{"compound": "Cu3AsS4", "space_group": "No. 215", "method": "optB88-vdW", "density of states within about 0.4 eV of the Fermi level [states/eV per atom]": 0.401}
{"compound": "MgIr2In", "space_group": "No. 225", "system": "(110) facet, d_slab = 11.1 Å", "method": "optB88-vdW", "work function [eV]": 4.53}
{"compound": "Zr2AuB2", "space_group": "Cmmm", "system": "Sc substituting for Zr, 1 in 12", "method": "HISS", "density of states within about 0.4 eV of the Fermi level [states/eV per atom]": 0.354}
{"compound": "Hf3Pt2PdZnIn2", "system": "(010) film, about 13 Å thick ({10-10} on the underlying hexagonal axes), with Tl for the outermost In", "method": "DFT (PBEsol)", "density of states within about 0.2 eV of the Fermi level [states/eV per atom]": 0.680}
{"compound": "La4IrSe2S", "space_group": "No. 10", "method": "DFT (PBEsol)", "density of states within about 0.4 eV of the Fermi level [states/eV per atom]": 0.691}
{"compound": "TiWO3", "space_group": "No. 12", "system": "(100) facet, d_slab = 15.6 Å", "method": "DFT (r2SCAN)", "work function [eV]": 4.05}
{"compound": "BaPd2Al", "space_group": "Pmmn", "system": "(100) surface, 8.6 Å film", "method": "DFT (r2SCAN)", "density of states within about 0.2 eV of the Fermi level [states/eV per atom]": 0.441}
{"compound": "La3In5", "space_group": "No. 63", "system": "point defect Ga_In (site 2 of 3), x_Ga = 10%", "method": "AM05", "density of states within about 0.4 eV of the Fermi level [states/eV per atom]": 0.779}
{"compound": "Sc2N", "system": "slab model of the (001) surface, thickness of about 7 Å, with substitution of the outermost Sc by Ti", "method": "PBEsol+SOC", "net moment [μB/atom]": 0.13}
{"compound": "SbSeCl", "space_group": "No. 166", "system": "atomically thin sheet, number of layers: 3", "method": "PBEsol+D3(BJ)", "remark": "doubtful", "electron affinity [eV]": 5.50}
{"compound": "Ti4Au4Al3In", "space_group": "No. 44", "method": "hybrid DFT (HSE06)", "energy of formation [eV/atom]": -0.45}
{"compound": "Na2US3", "space_group": "No. 12", "system": "(010) facet, d_slab = 17.8 Å", "method": "rVV10", "largest spin moment on one atom [μB]": 1.939}
{"compound": "Pt6Pd2B", "space_group": "No. 225", "method": "vdW-DF2", "density of states within about 0.4 eV of the Fermi level [states/eV per atom]": 1.254}
{"compound": "LaFeAl4", "space_group": "No. 51", "method": "DFT (r2SCAN)", "volume [Å³/atom]": 18.3}
{"compound": "InSb5Te9", "space_group": "P3m1", "method": "HSE06+D3(BJ)", "computed widest gap near the Fermi level [eV]": 0.249, "computed gap between filled and empty levels [eV]": 0.249}
{"compound": "CoNi2Cu", "space_group": "No. 123", "system": "(110) facet, d_slab = 5.2 Å", "method": "DFT (r2SCAN)", "work function [eV]": 4.76}
{"compound": "Ni3Sn", "space_group": "No. 194", "system": "point defect Y_Sn, on 1 of 6 sublattice sites", "method": "DFT (r2SCAN)", "density of states within about 0.4 eV of the Fermi level [states/eV per atom]": 0.836}
{"compound": "PuRh3", "space_group": "Pm-3m", "system": "Ni substituting for Rh, 1 in 24", "method": "DFT (PBEsol)", "density of states within about 0.4 eV of the Fermi level [states/eV per atom]": 2.157, "spin polarisation near the Fermi level [%]": 63.88, "net spin moment of the cell [μB]": 24.77, "largest spin moment on one atom [μB]": 3.925}
{"compound": "Lu3Te2SeH3", "space_group": "No. 155", "method": "DFT (r2SCAN)", "energy of formation [eV/atom]": -1.30}
{"compound": "SnZrO3", "space_group": "No. 148", "system": "atomically thin sheet, number of layers: 2", "method": "rVV10", "ionization energy [eV]": 5.17}
{"compound": "BaSrCuSb", "space_group": "No. 216", "method": "DFT (PBEsol)", "volume [Å³/atom]": 31.2}
{"compound": "YNiSi", "space_group": "No. 109", "system": "neutral point defect V_Ni, 30-atom host supercell, chemical potentials taken from the elemental phases", "method": "MACE-MPA-0 (machine-learned potential)", "defect formation energy [eV]": 1.64}
{"compound": "CdHg3Zn4S8", "space_group": "No. 156", "method": "DFT (r2SCAN)", "lattice constant a [Å]": 3.971, "lattice constant c [Å]": 26.44}
{"compound": "Au2Ag3In2", "space_group": "No. 12", "system": "(100) facet, d_slab = 9.6 Å", "method": "DFT (LDA)", "density of states within about 0.2 eV of the Fermi level [states/eV per atom]": 0.327}
{"compound": "Sr3LaFe4O12", "space_group": "Im-3m", "system": "neutral La-on-Sr antisite, 40-atom cell", "method": "DFT (r2SCAN)", "remark": "doubtful", "spin polarisation near the Fermi level [%]": -4.72}
{"compound": "YCu4Al2", "space_group": "No. 139", "method": "DFT (PBEsol)", "density of states within about 0.4 eV of the Fermi level [states/eV per atom]": 0.364}
{"compound": "Ba2WO5", "space_group": "No. 62", "system": "point defect Se_O (site 3 of 4), on 1 of 20 sublattice sites", "method": "r2SCAN+D3(BJ)-ATM", "substitution energy [eV]": 4.06}
{"compound": "Ti5Al2C3", "space_group": "No. 166", "system": "point defect Na_Ti (site 3 of 3), on 1 of 20 sublattice sites", "method": "r2SCAN+SOC", "density of states within about 0.4 eV of the Fermi level [states/eV per atom]": 0.393}
{"compound": "Mo2C (dimolybdenum carbide)", "space_group": "No. 60", "system": "point defect Si_C, x_Si = 25%", "method": "DFT (r2SCAN)", "lattice constant a [Å]": 4.763, "lattice constant b [Å]": 6.231, "lattice constant c [Å]": 5.477, "mean distance from the doped site to its 6 nearest neighbours [Å]": 2.366, "change in volume per atom [%]": 8.787}
{"compound": "TaNbWMo", "space_group": "P4mm", "system": "(110) surface, 11.3 Å film", "method": "DFT (r2SCAN)", "surface energy [J/m2]": 2.90}
{"compound": "ThCrS3", "space_group": "No. 62", "system": "(001) facet, d_slab = 5.8 Å", "method": "hybrid DFT (HSE06)", "remark": "not the ground state", "net moment [μB/atom]": 0.80}
{"compound": "Zn2Sn2PSb3", "space_group": "No. 5", "system": "point defect Ga_Sn, on 1 of 8 sublattice sites", "method": "PET-OMat-S (machine-learned potential)", "substitution energy [eV]": -0.16}